Computed values

We ran r2SCAN on YNi2In3 (Cmcm) and found that its volume-normalised absorption cross-section of a small spherical particle in water over 400–700 nm is 15 μm²/μm³ and its volume-normalised absorption cross-section of a small spherical particle in water over 700–1350 nm is 4.6 μm²/μm³.

When tetragonal Ti₅Fe₄Cu (P4/mmm) is calculated with r2SCAN, the volume-normalised absorption cross-section of a small spherical particle in water over 400–700 nm is 9.8 μm²/μm³ and the volume-normalised absorption cross-section of a small spherical particle in water over 700–1350 nm is 5.0 μm²/μm³.

When rhombohedral La₃Ni₂Al₇ (R3̄m) is calculated with r2SCAN, the volume-normalised absorption cross-section of a small spherical particle in water over 400–700 nm is 13 μm²/μm³ and the volume-normalised absorption cross-section of a small spherical particle in water over 700–1350 nm is 4.8 μm²/μm³.

When orthorhombic PtSnS₃ (Pnma) is calculated with r²SCAN+rVV10, the volume-normalised absorption cross-section of a small spherical particle in water over 400–700 nm is 9.3 μm²/μm³ and the volume-normalised absorption cross-section of a small spherical particle in water over 700–1350 nm is 3.2 μm²/μm³.